Computed values

With HSE06 on r2SCAN geometries, we obtain for an O atom (bonded to 2 In and 2 Ga at 1.87 to 2.59 Å) in reduced-density amorphous InGaZnO₄ (ρ = 5.53 g cm⁻³) (defect-free quenched configuration #4) (remark: such values missed their lab check; a learned potential made the glass) an electric quadrupole coupling constant C_Q of the O-17 nucleus of -2.46 MHz.

With HSE06 on r2SCAN geometries, we obtain for an O atom (bonded to 2 In and 1 Zn; 3.86 Å from the defect) at an O vacancy holding one H (charge +1; as H on metal; the missing O was bonded to 1 In, 1 Ga and 2 Zn; nearest metals Zn at 1.6 Å, In at 2.0 Å, Ga at 2.5 Å, Zn at 3.1 Å and Zn at 3.3 Å) in amorphous 1:1:2 indium-gallium-zinc oxide (remark: such values missed their lab check; a learned potential made the glass; includes a lasting rearrangement of the glass) an electric quadrupole coupling constant C_Q of the O-17 nucleus of 4.51 MHz.

With DFT (r2SCAN), we obtain for an O atom (bonded to 3 In and 1 Zn; 2.50 Å from the defect) at an O vacancy (charge +2; the missing O was bonded to 4 In; nearest metals In at 2.1 Å, In at 2.3 Å, In at 2.6 Å, In at 2.7 Å and Zn at 3.0 Å) in non-crystalline In-Zn oxide of metal composition In:Zn = 1:1 (remark: such values missed their lab check; a learned potential made the glass; includes a lasting rearrangement of the glass) an electric quadrupole coupling constant C_Q of the O-17 nucleus of 2.49 MHz and a η_Q of 0.36.

With HSE06 on r2SCAN geometries, we obtain for an O atom (bonded to 3 In and 1 Ga; 3.07 Å from the defect) at an O vacancy (charge +2; the missing O was bonded to 2 In, 1 Ga and 1 Zn; nearest metals Ga at 2.3 Å, In at 2.3 Å, In at 2.5 Å, Zn at 2.7 Å and In at 3.6 Å) in amorphous 4:1:1 indium-gallium-zinc oxide (remark: such values missed their lab check; a learned potential made the glass; includes a lasting rearrangement of the glass) an electric quadrupole coupling constant C_Q of the O-17 nucleus of 4.42 MHz.

With DFT (r2SCAN), we obtain for an O atom (bonded to 1 In, 1 Ga and 2 Zn; 3.74 Å from the defect) at an O vacancy holding two H (charge 0; as two H on metals; the missing O was bonded to 1 In and 2 Ga; nearest metals Ga at 1.8 Å, In at 2.1 Å, Ga at 2.5 Å, Zn at 3.3 Å and Ga at 3.4 Å) in amorphous 2:3:1 indium-gallium-zinc oxide (remark: such values missed their lab check; a learned potential made the glass) an electric quadrupole coupling constant C_Q of the O-17 nucleus of 2.56 MHz and a η_Q of 0.70.

Calculations on an O atom (bonded to 2 Ga and 1 Zn; 2.68 Å from the defect) at interstitial H (charge +1; as a hydroxyl; nearest metals Zn at 2.4 Å, Zn at 2.4 Å, Zn at 2.5 Å, Ga at 2.6 Å and Ga at 2.7 Å) in amorphous Ga-Zn oxide (Ga:Zn = 1:1) with DFT (r2SCAN) (remark: such values missed their lab check; a learned potential made the glass; includes a lasting rearrangement of the glass) yield an electric quadrupole coupling constant C_Q of the O-17 nucleus of 4.63 MHz and a η_Q of 0.64.

With DFT (r2SCAN), we obtain for an O atom (bonded to 1 In, 1 Ga and 2 Zn; 2.93 Å from the defect) at an O vacancy holding one H (charge +1; as H on metal; the missing O was bonded to 1 In, 2 Ga and 1 Zn; nearest metals Ga at 1.8 Å, Zn at 1.9 Å, In at 2.6 Å, Ga at 2.9 Å and Ga at 3.3 Å) in amorphous 1:3:6 indium-gallium-zinc oxide (remark: such values missed their lab check; a learned potential made the glass; includes a lasting rearrangement of the glass) an electric quadrupole coupling constant C_Q of the O-17 nucleus of 2.30 MHz and a η_Q of 0.47.

Calculations on an O atom (bonded to 4 In at 2.07 to 2.42 Å) in amorphous In-Ga-Zn oxide (In:Ga:Zn = 5:1:6) (defect-free, quenched sample 3) with r2SCAN with semicore states (remark: such values missed their lab check; a learned potential made the glass) yield an electric quadrupole coupling constant C_Q of the O-17 nucleus of 2.23 MHz.

With HSE06 on r2SCAN geometries, we obtain for an O atom (bonded to 1 Ga and 2 Zn; 3.38 Å from the defect) at an O vacancy (charge +2; the missing O was bonded to 1 In and 2 Ga; nearest metals In at 2.0 Å, Ga at 2.6 Å, Ga at 2.7 Å, Zn at 3.1 Å and Zn at 3.3 Å) in amorphous 2:1:1 indium-gallium-zinc oxide (remark: such values missed their lab check; a learned potential made the glass) an electric quadrupole coupling constant C_Q of the O-17 nucleus of 4.93 MHz.

Calculations on an O atom (bonded to 3 In at 2.05 to 2.25 Å) in amorphous In₂O₃ (a-In₂O₃) (defect-free quenched configuration #4) with LAK on r2SCAN geometries (remark: such values missed their lab check; a learned potential made the glass) yield an electric quadrupole coupling constant C_Q of the O-17 nucleus of 3.69 MHz.

With HSE06 on r2SCAN geometries, we obtain for an O atom (bonded to 3 In and 1 Ga; 3.92 Å from the defect) at an O vacancy (charge 0; the missing O was bonded to 3 In and 1 Ga; nearest metals In at 2.1 Å, In at 2.1 Å, Ga at 2.2 Å, In at 2.4 Å and In at 2.6 Å) in amorphous 3:1:1 indium-gallium-zinc oxide (remark: such values missed their lab check; a learned potential made the glass; it may ionize in a larger cell) an electric quadrupole coupling constant C_Q of the O-17 nucleus of 2.04 MHz.

With LAK on r2SCAN geometries, we obtain for an O atom (bonded to 1 Ga and 3 Zn; to 1 Ga and 2 Zn without the defect; 3.11 Å from the defect) at interstitial H (charge -1; as a hydroxyl; nearest metals Ga at 2.3 Å, Zn at 2.6 Å, Ga at 2.7 Å, Zn at 2.9 Å and Zn at 3.3 Å) in amorphous 1:3:2 indium-gallium-zinc oxide (remark: such values missed their lab check; a learned potential made the glass; metals trap two of the electrons, and in HSE06 such forms are almost never as stable as charge +1; the sign means little, as η is near 1) an electric quadrupole coupling constant C_Q of the O-17 nucleus of 3.36 MHz.

With HSE06 on r2SCAN geometries, we obtain for an O atom (bonded to 1 In, 2 Ga and 1 Zn; 2.89 Å from the defect) at an O vacancy (charge +2; the missing O was bonded to 2 In, 1 Ga and 1 Zn; nearest metals Ga at 2.1 Å, In at 2.4 Å, In at 2.5 Å, Zn at 2.7 Å and In at 3.0 Å) in amorphous 4:2:3 indium-gallium-zinc oxide (remark: such values missed their lab check; a learned potential made the glass) an electric quadrupole coupling constant C_Q of the O-17 nucleus of -1.96 MHz.

With DFT (r2SCAN), we obtain for an O atom (bonded to 3 Ga; 3.03 Å from the defect) at interstitial H (charge +1; as a hydroxyl; nearest metals Ga at 2.4 Å, Ga at 2.5 Å, Ga at 2.6 Å, Ga at 2.6 Å and Ga at 2.7 Å) in amorphous Ga2O3 (remark: such values missed their lab check; a learned potential made the glass) an electric quadrupole coupling constant C_Q of the O-17 nucleus of 5.80 MHz and a η_Q of 0.13.

With DFT (r2SCAN), we obtain for an O atom (neighbours Zn at 2.03 Å (which has 4 O), In at 2.12 Å (6 O), In at 2.14 Å (5 O), Zn at 2.23 Å (4 O); 3.64 Å from the defect) at an O vacancy holding two H (charge 0; as two H on metals; the missing O was bonded to 2 In, 1 Ga and 1 Zn; nearest metals In at 2.1 Å, In at 2.1 Å, Ga at 2.3 Å, Zn at 2.8 Å and Ga at 3.3 Å) in amorphous 3:1:2 indium-gallium-zinc oxide (remark: such values missed their lab check; a learned potential made the glass; includes a lasting rearrangement of the glass) an electric quadrupole coupling constant C_Q of the O-17 nucleus of 2.55 MHz and a η_Q of 0.52.

Calculations on an O atom (bonded to 1 In, 2 Ga and 1 Zn at 1.88 to 2.42 Å) in amorphous 3:2:1 indium-gallium-zinc oxide (defect-free quenched configuration #1) with HSE06 on r2SCAN geometries (remark: such values missed their lab check; a learned potential made the glass) yield an electric quadrupole coupling constant C_Q of the O-17 nucleus of 4.77 MHz.